* lanthanum manganese telluride (LaMn6Te8) (Fm-3m): DFT (r2SCAN) (remark: the magnetic order is undecided) total magnetic moment per atom 1.27 μ_B/atom
* MnMoTeO6 (P21212): DFT (r2SCAN) total magnetic moment per atom 0.00 μ_B/atom
* silver scandium sulfide (AgScS2) (P3m1): DFT (r2SCAN) total magnetic moment per atom 0.00 μ_B/atom
* indium sulfide (P-3m1): r²SCAN+rVV10 total magnetic moment per atom 0.00 μ_B/atom
* scandium niobium fluoride (ScNbF7) (P2_1): HSE06+D3 (remark: the magnetic order is undecided) total magnetic moment per atom 0.11 μ_B/atom
* B2As (C2/m): r²SCAN+rVV10 total magnetic moment per atom 0.00 μ_B/atom
* iron scandium tantalum sulfide (FeSc2TaS6) (P-31m): HSE06+D3 total magnetic moment per atom 0.00 μ_B/atom
* Nb2SiO7 (P-1): DFT (r2SCAN) total magnetic moment per atom 0.00 μ_B/atom
* AlGeBi (Pm): r²SCAN+rVV10 total magnetic moment per atom 0.00 μ_B/atom
* indium silicide (InSi6) (Cmcm): DFT (r2SCAN) total magnetic moment per atom 0.00 μ_B/atom
* nickel germanide (Ni9Ge) (Amm2): DFT (r2SCAN) total magnetic moment per atom 0.51 μ_B/atom
* Al2V3SiO8 (Amm2): r²SCAN+U total magnetic moment per atom 0.00 μ_B/atom
* cesium indium chloride (CsInCl3) (Fm-3m): HSEsol total magnetic moment per atom 0.00 μ_B/atom
* ScCoBi7 (R3m): r²SCAN+rVV10 total magnetic moment per atom 0.09 μ_B/atom
* CaCu2O3 (C2/c): DFT (r2SCAN) total magnetic moment per atom 0.00 μ_B/atom
* Cs5KAsI3 (P3m1): DFT (r2SCAN) total magnetic moment per atom 0.00 μ_B/atom
* intermetallic Cs2Hg3Sn2 (I2_13): DFT (r2SCAN) total magnetic moment per atom 0.00 μ_B/atom
* lanthanum oxide (I-43d): DFT (r2SCAN) total magnetic moment per atom 0.00 μ_B/atom
* La3Zr5Ta2 (Pm): DFT (r2SCAN) (remark: the magnetic order is undecided) total magnetic moment per atom 0.00 μ_B/atom
* MoP2 (Pnnm): r²SCAN+rVV10 total magnetic moment per atom 0.00 μ_B/atom
* YNiO(BO3) (P21/c): r²SCAN+U total magnetic moment per atom 0.00 μ_B/atom
* gold uranium telluride (Au2UTe6) (Cmcm): r²SCAN+rVV10 total magnetic moment per atom 0.00 μ_B/atom
* intermetallic LiCo2Rh (P3m1): DFT (r2SCAN) (remark: the magnetic order is undecided) total magnetic moment per atom 0.95 μ_B/atom
* zinc oxide (Zn2O) (Pm): DFT (r2SCAN) total magnetic moment per atom 0.00 μ_B/atom
* BaSrVWO6 (R-3): r²SCANh total magnetic moment per atom 0.00 μ_B/atom
* Ti4Fe3Pd4Sn4 (P-43m): DFT (r2SCAN) (remark: the magnetic order is undecided) total magnetic moment per atom 0.11 μ_B/atom
* molybdenum pentoxide (I4_1/amd): DFT (r2SCAN) total magnetic moment per atom 0.00 μ_B/atom
* intermetallic Ni2Cu3Bi3 (P-3): r²SCAN+rVV10 (remark: the magnetic order is undecided) total magnetic moment per atom 0.16 μ_B/atom
* Cr2GeO5 (Cc): r²SCAN+U total magnetic moment per atom 0.00 μ_B/atom
* Pa2AlC2 (Pnma): DFT (r2SCAN) total magnetic moment per atom 0.00 μ_B/atom
* intermetallic Fe2OsAl (P4_2/mmc): DFT (r2SCAN) total magnetic moment per atom 1.48 μ_B/atom
* strontium vanadium oxide (SrVO3) (P4mm): hybrid DFT (HSE06) total magnetic moment per atom 0.00 μ_B/atom